crystal & space group & functional & ΔE$_{f}$ [eV atom⁻¹] \\
\hline
Rb$_{3}$CuTe$_{2}$ & R$\bar{3}$c, No. 167 & r2SCAN+rVV10 & -0.90 \\